RPBE on r2SCAN geometries run on α-quartz SiO2(0001) with 9.7 geminal silanols per nm² after 9.7 OH per nm² were exchanged for F, one impact of a neutral 50 eV Ar atom, incident along the normal, on a line that passes 1.19 Å from F 1.3 Å above the top and 1.39 Å from Si at the top, slab at 0 K, at the moment of the greatest force on the projectile (remark: not checked against measurements; one trajectory, not a mean) finished: E_pot − E_pot(slab at rest, projectile at ∞) = 24.41 eV
r2SCAN run on (100)-oriented silicon with 13.5 × 10¹⁴ fluorine atoms/cm² added to its bare p(2×2) asymmetric-dimer surface, one impact of a neutral 75 eV Ar atom, incident along the normal, aimed at a point 0.1 Å from the middle of the widest gap between the top atoms, on a line that passes 1.44 Å from F 0.5 Å below the top and 0.89 Å from Si 3.5 Å below the top, slab at 0 K, at the moment of the greatest force on the projectile (remark: not checked against measurements; one trajectory, not a mean) finished: E_pot − E_pot(slab at rest, projectile at ∞) = 33.19 eV